Computed values

VNbO4 (P21/m) was studied in DFT-PBEsol, where its minimum distance from Nb to its nearest neighbors equals 1.818 Å and its maximum distance from Nb to its first-shell neighbors equals 2.074 Å. NbSn2S6 (C2/m) was studied in r2SCAN+D3(BJ), where its minimum distance from Nb to its nearest neighbors equals 2.470 Å and its maximum distance from Nb to its first-shell neighbors equals 2.499 Å.